1. MgHfO3 (#148): r2SCAN formation energy -3.41 eV/atom
2. Au4In4Sn3Bi (Pm): PET-MAD-S 1.6 (machine-learned potential) formation energy -0.14 eV/atom
3. BiSbSTe2, sheet: LDA (remark: doubtful: it includes the strain energy of another functional's geometry) formation energy -0.19 eV/atom
4. PtS2Cl2 (#12), two-dimensional (2D) nanosheet, 1-layer-thick film: r2SCAN+D3(BJ) formation energy -0.50 eV/atom
5. Zn2MnNbO6 (#1): HSE06 formation energy -2.01 eV/atom
6. Sc2Ir3Zn (#164): HSE06 (remark: doubtful: it includes the strain energy of another functional's geometry) formation energy -0.93 eV/atom
7. HfSc5Rh4In6 (#38): r2SCAN formation energy -0.75 eV/atom
8. Y4SiPSe2 (#10): PET-OMat-S (machine-learned potential) formation energy -1.59 eV/atom
9. V3N2 (#167): PET-OMAD-S (machine-learned potential) formation energy -1.23 eV/atom
10. CaPdNiAl5 (#44): PBEsol formation energy -0.55 eV/atom
11. Ti3MoCo2Ge3 (#38): PBEsol formation energy -0.62 eV/atom
12. alpha-BiSeO3Cl: r2SCAN+D3(BJ) (remark: doubtful: it includes the strain energy of another functional's geometry) formation energy -1.13 eV/atom